Computed values

GaCrInF$_{6}$ (C2, no. 5) by GGA-PBEsol → maximum atom-resolved spin moment 3.226 μ_B
Zr$_{2}$MnIn$_{2}$S$_{6}$ (C2/m, no. 12) by OFR2 (remark: not the ground state) → maximum atom-resolved spin moment 4.295 μ_B
PrKS$_{2}$ (R-3m, no. 166) by MS0 → maximum atom-resolved spin moment 1.900 μ_B
palmierite-type V$_{2}$Sr$_{3}$O$_{8}$, Sn$_{\mathrm{V}}$, 25% Sn doping by TASK (remark: doubtful: the cell's symmetry or starting geometry may have kept it from a lower structure) → maximum atom-resolved spin moment 0.310 μ_B
MnCsAs (P4/nmm, no. 129), Li$_{\mathrm{Mn}}$, site fraction 1/8 by HSE → maximum atom-resolved spin moment 4.153 μ_B
Mg$_{2}$SiO$_{4}$ (P-3m1, no. 164), Nb$_{\mathrm{Si}}$, site fraction 1/6 by r²SCAN (remark: doubtful) → maximum atom-resolved spin moment 0.495 μ_B
PuOI (P4/nmm, no. 129), freestanding sheet, 1 ML by rev-vdW-DF2 → maximum atom-resolved spin moment 4.995 μ_B
RbK2OsO4 (I-4m2), (100) surface, 12.7 Å film by GGA-PBEsol → maximum atom-resolved spin moment 0.512 μ_B